DFT results

optB88-vdW gives YPt2Sn [Fm-3m] a density of states within about 0.2 eV of the Fermi level of 0.511 states/eV per atom and a mean Fermi velocity of 7.560 10⁵ m/s. r2SCAN gives cubic ReO3 [Pm-3m] (-2% biaxial strain in the (111) plane) (remark: doubtful) a density of states within about 0.2 eV of the Fermi level of 0.208 states/eV per atom. r2SCAN predicts that body-centered cubic Rb has a density of states within about 0.2 eV of the Fermi level of 0.824 states/eV per atom and a mean Fermi velocity of 8.164 10⁵ m/s. r2SCAN gives LuNi2Ga2 [I4/mmm] a density of states within about 0.2 eV of the Fermi level of 0.729 states/eV per atom.